Computed values

compound; space group; case; theory; off-site displacement of N relative to the nearest W site of the defect-free lattice [Å]
tetragonal Si3 W5; I4/mcm; N at a vacancy of W near W on Si's site, replacing one 8h Si atom; r2SCAN; 1.31